{"formula": "Ti2MnCu2O8", "sg": "C2/m", "xc": "derived from displacements and Berry phases for the dielectric response (r2SCAN+U)", "lowest polar phonon frequency [cm^-1]": 153}